First-principles data

According to HSE06-D3(BJ)//r2SCAN+rVV10 with a CCSD(T) cluster correction, the etch step (*Si)2(*SiH)SiH + NF2(g) → (*Si)2(*SiH)Si• + NHF2(g) (NF2• taking H) on H-Si(100) surface (2×1, 1 H on each dimer atom) (supercell cross-section 1.18 nm²) (remark: not checked against measurements) has a ΔE_ads prior to reaction (< 0 when bound) of -0.10 eV, a reaction energy from separated reactants to separated products of 0.13 eV, a ΔE_rxn from isolated reactants to adsorbed products (before desorption) of -0.01 eV and a desorption energy of the gas-phase product of 0.14 eV.

At the HSE06-D3(BJ)//r2SCAN+rVV10 with a CCSD(T) cluster correction level, the etch step (*O)3Si(CH3) + HCl(g) → (*O)2SiCl(CH3) + *OH (HCl breaking the Si-O back bond) on hydroxylated α-cristobalite SiO2(101) (4.9 OH/nm², single silanols) (supercell cross-section 1.63 nm²) (remark: not checked against measurements) shows a ΔE_ads prior to reaction (< 0 when bound) of -0.45 eV and an energy of reaction (infinitely separated reactants to product) of 0.28 eV.